Relaxed structures from a DFT study of Zn on Cd's site at the I2 stacking fault on (0001) in CdSe (P63mc)

They can include metastable forms, forms that only their symmetry keeps from distorting, and reference structures, such as a clean host or a free molecule. Many lattices were held, and may come from another functional. Learned potentials proposed many of the starting structures, and made any amorphous part.

A periodic cell with the fault and a point defect at one site (95 Cd, 96 Se and 1 Zn atoms), relaxed in r2SCAN:
192
Lattice="13.0401 -7.5287 0 0 15.0574 0 -2.1733 -1.2548 28.355" pbc="T T T"
Cd 6.525 -3.768 -0.002
Cd 4.287 -0.003 -0.002
Cd 13.037 0.012 -0.002
Cd 2.138 3.72 -0.002
Cd 6.507 3.761 -0.002
Se -0.001 0.002 2.491
Se 6.52 -3.761 2.662
Se 10.868 -3.765 2.66
Se 4.342 0.004 2.661
Se 8.693 0.003 2.659
Se 2.171 3.763 2.661
Se 6.52 3.768 2.661
Se 10.869 3.771 2.66
Se 0.001 7.531 2.661
Se 4.347 7.531 2.658
Se 8.697 7.532 2.66
Se 2.171 11.299 2.66
Cd 10.897 -6.288 3.499
Cd 4.346 -2.506 3.54
Cd 8.695 -2.507 3.54
Cd 2.141 1.239 3.501
Cd 6.518 1.258 3.539
Cd 10.868 1.259 3.539
Cd 0 5.021 3.539
Cd 4.345 5.021 3.54
Cd 8.695 5.023 3.54
Cd 2.174 8.788 3.54
Cd 6.522 8.786 3.539
Cd 0 12.586 3.5
Se 10.884 -6.277 6.171
Se 4.351 -2.506 6.204
Se 8.699 -2.506 6.205
Se 2.164 1.251 6.172
Se 6.522 1.258 6.204
Se 10.871 1.261 6.204
Se 0.004 5.024 6.204
Se 4.348 5.022 6.204
Se 8.697 5.023 6.204
Se 2.178 8.79 6.204
Se 6.526 8.787 6.204
Se 0.004 12.567 6.171
Cd 6.525 -3.761 7.086
Cd 10.873 -3.772 7.073
Cd 0.004 0.004 7.095
Cd 4.339 0.008 7.073
Cd 8.697 0.005 7.087
Cd 2.175 3.757 7.073
Cd 6.523 3.768 7.086
Cd 10.88 3.776 7.073
Cd 0.004 7.534 7.086
Cd 4.351 7.533 7.087
Cd 8.708 7.537 7.072
Cd 2.168 11.305 7.073
Se 10.873 -3.765 9.741
Se 4.349 0.004 9.74
Se 2.179 3.762 9.741
Se 10.876 3.767 9.74
Se 8.702 7.534 9.74
Se 2.176 11.297 9.74
Se 6.526 -3.762 9.751
Se 0.006 0.002 9.754
Se 8.699 0.003 9.752
Se 6.526 3.767 9.751
Se 0.006 7.53 9.751
Se 4.353 7.53 9.752
Cd 10.871 -6.271 10.631
Cd 4.349 -2.506 10.623
Cd 8.702 -2.509 10.627
Cd 2.181 1.257 10.634
Cd 6.522 1.256 10.628
Cd 10.873 1.259 10.629
Cd 0.006 5.017 10.624
Cd 4.35 5.019 10.628
Cd 8.703 5.024 10.621
Cd 2.179 8.788 10.627
Cd 6.528 8.785 10.628
Cd 0.006 12.548 10.631
Se 10.872 -6.273 13.294
Se 4.353 -2.51 13.289
Se 8.7 -2.508 13.292
Se 2.179 1.255 13.297
Se 6.522 1.254 13.293
Se 10.872 1.256 13.294
Se 0.005 5.021 13.289
Se 4.349 5.018 13.292
Se 8.699 5.02 13.286
Se 2.181 8.785 13.292
Se 6.527 8.783 13.293
Se 0.006 12.548 13.294
Cd 8.698 -5.017 14.176
Cd 2.181 -1.257 14.176
Cd 6.525 -1.256 14.176
Cd 10.873 -1.254 14.179
Cd 0.005 2.513 14.175
Cd 4.352 2.51 14.183
Cd 8.696 2.51 14.172
Cd 2.177 6.275 14.177
Cd 6.524 6.271 14.172
Cd 10.87 6.273 14.174
Cd 0.007 10.037 14.176
Cd 4.354 10.039 14.178
Se 8.694 -5.018 16.839
Se 2.175 -1.26 16.839
Se 6.519 -1.257 16.841
Se 10.867 -1.258 16.844
Se -0.002 2.51 16.839
Se 4.347 2.508 16.847
Se 8.69 2.507 16.836
Se 2.172 6.272 16.842
Se 6.518 6.269 16.837
Se 10.866 6.272 16.838
Se 0.002 10.035 16.839
Se 4.346 10.036 16.844
Cd 6.52 -3.767 17.729
Cd 10.866 -3.768 17.735
Cd 0.002 -0.002 17.717
Cd 4.345 -0.004 17.73
Cd 8.692 -0.001 17.727
Cd 2.171 3.762 17.73
Cd 6.521 3.762 17.734
Cd 10.865 3.759 17.717
Cd -0.001 7.527 17.73
Cd 4.347 7.525 17.727
Cd 8.69 7.527 17.717
Cd 2.172 11.29 17.734
Se 6.521 -3.767 20.396
Se 10.863 -3.77 20.401
Se -0.001 -0.001 20.382
Se 4.339 -0.006 20.396
Se 8.688 0.002 20.394
Se 2.164 3.762 20.396
Se 6.519 3.763 20.4
Se 10.862 3.759 20.381
Se -0.002 7.531 20.396
Se 4.346 7.522 20.394
Se 8.686 7.528 20.381
Se 2.167 11.292 20.4
Cd 10.862 6.272 21.245
Cd 8.69 -5.029 21.286
Cd 2.163 -1.255 21.287
Cd 6.516 -1.257 21.278
Cd 10.862 -1.255 21.271
Cd -0.005 2.5 21.287
Cd 4.34 2.506 21.271
Cd 8.695 2.511 21.286
Cd 2.17 6.272 21.278
Cd 6.522 6.274 21.286
Cd -0.01 10.041 21.286
Cd 4.345 10.034 21.271
Se 6.514 -1.256 23.944
Se 10.861 -1.257 23.936
Se 4.341 2.509 23.936
Se 2.168 6.272 23.945
Se 10.86 6.272 23.907
Se 4.34 10.037 23.936
Se 8.687 -5.039 23.953
Se 2.151 -1.246 23.953
Se -0.005 2.488 23.953
Se 8.705 2.516 23.952
Se 6.53 6.283 23.952
Se -0.023 10.046 23.952
Cd 6.516 -3.769 24.821
Cd 10.862 -3.769 24.81
Cd 4.337 -0.001 24.823
Cd 8.69 0.001 24.822
Cd 2.166 3.76 24.822
Cd 6.517 3.765 24.809
Cd -0.008 7.531 24.821
Cd 4.345 7.528 24.822
Cd 2.165 11.293 24.809
Cd -0.035 -0.018 24.86
Cd 10.861 3.796 24.859
Cd 8.715 7.512 24.859
Se 6.543 -3.781 27.486
Se 10.863 -3.755 27.473
Se -0.147 -0.081 27.532
Se 4.311 -0.013 27.487
Se 8.692 0.034 27.486
Se 2.141 3.746 27.487
Se 6.509 3.761 27.472
Se 10.863 3.926 27.531
Se 4.372 7.516 27.486
Se 8.828 7.45 27.531
Se -0.006 7.563 27.485
Se 2.177 11.29 27.473
Cd 6.516 -1.253 28.348
Cd 2.169 6.275 28.347
Zn 10.86 6.274 28.35
Cd 8.72 -5.062 28.352
Cd 8.713 2.56 28.351
Cd 6.57 6.271 28.351
Cd -0.026 10.088 28.352
